Computed values

## La6Zn4AlIn [I4/mmm, tetragonal]
SevenNet-l3i5 (machine-learned potential) results
volume: 28 Å^3/atom